First-principles data

| Formula | Space group | System | Functional | Remark | ρ_res [uOhm cm] | Ratio of residual resistivity ρ_0 to defect content [μΩ cm per % of sites] |
|---|---|---|---|---|---|---|
| copper dialuminide (CuAl2) | No. 140 | random distribution of In on the Al sublattice, 24.8 per 100 lattice sites, or 37% of the Al sites, atoms at rest, averaged over directions | LDA + Kubo-Greenwood on PBEsol geometries | - | 5.2 | 0.21 |
| nickel monosilicide (NiSi) | No. 62 | random distribution of Zn on the Si sublattice, 3.1 per 100 lattice sites, or 6% of the Si sites, atoms at rest, averaged over directions | PBEsol + Kubo-Greenwood | over 15% unsure, as the sampled cells differ; the extrapolation to zero broadening is over 20% unsure | 12.3 | 3.9 |
| Ru | P63/mmc | randomly placed Ga atoms on Ru sites, 12.0 per 100 lattice sites, atoms at rest, averaged over directions | PBEsol + Kubo-Greenwood | - | 73.4 | 6.1 |
| iridium (Ir) | No. 225 | random distribution of Ge on the Ir sublattice, 5.8 per 100 lattice sites, atoms at rest, averaged over directions | PBEsol + Kubo-Greenwood | - | 25.4 | 4.4 |
| titanium disilicide (TiSi2) | No. 70 | random distribution of Sb on the Si sublattice, 11.9 per 100 lattice sites, or 18% of the Si sites, atoms at rest, averaged over directions | LDA + Kubo-Greenwood on PBEsol geometries | the extrapolation to zero broadening is over 20% unsure | 17.9 | 1.5 |
| ditantalum nitride (Ta2N) | No. 164 | random distribution of Cu on the Ta sublattice, 12.1 per 100 lattice sites, or 18% of the Ta sites, atoms at rest, averaged over directions | LDA + Kubo-Greenwood on PBEsol geometries | - | 194 | 16 |
| IrAl | No. 221 | random distribution of Si on the Al sublattice, 6.1 per 100 lattice sites, or 12% of the Al sites, atoms at rest, averaged over directions | r2SCAN + Kubo-Greenwood on PBEsol geometries | the extrapolation to zero broadening is over 20% unsure; unreliable and perhaps mostly an artifact, as the method gives even the perfect crystal a sizable resistivity; a cell changed shape, which a film might not allow | 4.5 | 0.73 |
| Rh | Fm-3m | randomly placed In atoms on Rh sites, 12.0 per 100 lattice sites, atoms at rest, averaged over directions | PBEsol + Kubo-Greenwood | - | 42.1 | 3.5 |
| scandium trialuminide (Al3Sc) | No. 221 | random distribution of S on the Al sublattice, 2.9 per 100 lattice sites, or 4% of the Al sites, atoms at rest, averaged over directions | PBEsol + Kubo-Greenwood | - | 39.2 | 14 |
| ruthenium aluminide (RuAl) | No. 221 | random distribution of Nb on the Al sublattice, 2.8 per 100 lattice sites, or 6% of the Al sites, atoms at rest, averaged over directions | r2SCAN + Kubo-Greenwood on PBEsol geometries | - | 12.6 | 4.5 |
| Al | Fm-3m | randomly placed Pd atoms on Al sites, 12.0 per 100 lattice sites, atoms at rest, averaged over directions | LDA + Kubo-Greenwood on PBEsol geometries | - | 24.3 | 2.0 |
| nickel monoaluminide (NiAl) | No. 221 | random distribution of Zr on the Al sublattice, 2.8 per 100 lattice sites, or 6% of the Al sites, atoms at rest, averaged over directions | r2SCAN + Kubo-Greenwood on PBEsol geometries | - | 24.5 | 8.7 |